{"formula": "CrWCl6", "sg": "R-3", "xc": "DFT-r2SCAN", "remark": "not the ground state; doubtful: it includes the strain energy of another functional's geometry", "energy of formation [eV/atom]": -1.00}
{"formula": "Ca2Pt3Au", "sg": "R-3m", "xc": "AM05", "energy of formation [eV/atom]": -0.80}
{"formula": "WIr2Ga", "sg": "P4/mmm", "xc": "DFT-r2SCAN", "energy of formation [eV/atom]": -0.39}
{"formula": "MgPb2SnTe4", "sg": "C2/m", "xc": "DFT-PBEsol", "energy of formation [eV/atom]": -0.46}
{"formula": "Mg5PdIn", "sg": "P4/mmm", "xc": "r2SCAN-L", "energy of formation [eV/atom]": -0.27}
{"formula": "AuAg4", "sg": "Immm", "xc": "SCAN+rVV10", "energy of formation [eV/atom]": -0.05}
{"formula": "CrAl2", "sg": "P6/mmm", "xc": "DFT-HSE06", "energy of formation [eV/atom]": 0.39}
{"formula": "PtZn2Ga", "sg": "P6_3/mmc", "xc": "DFT-PBEsol", "energy of formation [eV/atom]": -0.42}
{"formula": "AlB4N5", "sg": "R3m", "xc": "DFT-r2SCAN", "energy of formation [eV/atom]": -1.17}
{"formula": "GeSeSO8", "sg": "Cm", "xc": "PBEsol+D3(BJ)", "energy of formation [eV/atom]": -1.06}
{"formula": "PtSnSb", "sg": "Pmn21", "xc": "r2SCAN+rVV10", "energy of formation [eV/atom]": -0.49}
{"formula": "Li2Ni4As3P", "sg": "Amm2", "xc": "DFT-PBEsol", "energy of formation [eV/atom]": -0.45}
{"formula": "Hf2SiN", "sg": "P63/mmc", "xc": "DFT-PBEsol", "energy of formation [eV/atom]": -1.23}
{"formula": "Ti3As4", "sg": "Pnma", "xc": "DFT-PBEsol", "energy of formation [eV/atom]": -0.69}
{"formula": "CsRbZn2Sb2", "sg": "P-3m1", "xc": "PBEsol+D3(BJ)", "energy of formation [eV/atom]": -0.34}
{"formula": "NaAuO2", "sg": "C2/m", "xc": "DFT-PBEsol", "energy of formation [eV/atom]": -0.84}
{"formula": "GaSb", "sg": "Fm-3m", "xc": "RPA@r2SCAN", "energy of formation [eV/atom]": 0.04, "measured": "GaSb (F-43m): formation enthalpy = -41.8 kJ/mol (298 K)"}
{"formula": "HfTi2Rh2NiAl3", "sg": "Amm2", "xc": "DFT-r2SCAN", "energy of formation [eV/atom]": -0.78}
{"formula": "GeO2", "sg": "Pna2_1", "xc": "DFT-PBEsol", "energy of formation [eV/atom]": -1.70, "measured": "GeO2 (phase not stated): formation enthalpy = -580 kJ/mol, or -2.004 eV/atom (298 K)"}
{"formula": "NaSeO4", "sg": "P-1", "xc": "DFT-r2SCAN", "energy of formation [eV/atom]": -0.98}
{"formula": "ZrLiSi", "sg": "P-6m2", "xc": "OFR2", "energy of formation [eV/atom]": -0.43}
{"formula": "TaMoW3", "sg": "I4mm", "xc": "SevenNet-l3i5 (machine-learned potential)", "energy of formation [eV/atom]": -0.10}
{"formula": "V2RhC", "sg": "R-3m", "xc": "DFT-PBEsol", "energy of formation [eV/atom]": -0.53}
{"formula": "CaPtAl", "sg": "P4/nmm", "xc": "r2SCAN+SOC", "energy of formation [eV/atom]": -1.01}
{"formula": "Ti3V", "sg": "Cmcm", "xc": "rev-vdW-DF2", "remark": "doubtful: it includes the strain energy of another functional's geometry", "energy of formation [eV/atom]": 0.06}
{"formula": "Cs2CaI2Cl2", "sg": "I4/mmm", "xc": "DFT-HSE06", "remark": "doubtful: it includes the strain energy of another functional's geometry", "energy of formation [eV/atom]": -2.01}
{"formula": "CaGa2As2O7", "sg": "R32", "xc": "DFT-HSE06", "energy of formation [eV/atom]": -1.89}
{"formula": "RbHgBiF6", "sg": "P312", "xc": "PET-MAD-S 1.6 (machine-learned potential)", "energy of formation [eV/atom]": -2.32}
{"formula": "CuAuSn8", "sg": "C222", "xc": "optPBE-vdW", "energy of formation [eV/atom]": -0.01}
{"formula": "In2Se5", "sg": "I4/m", "xc": "RPA@r2SCAN", "energy of formation [eV/atom]": -0.40}
{"formula": "Co4Ni", "sg": "Immm", "xc": "GAM", "energy of formation [eV/atom]": 0.00}
{"formula": "NbAgRu", "sg": "P6_3/mmc", "xc": "DFT-PBEsol", "energy of formation [eV/atom]": 0.38}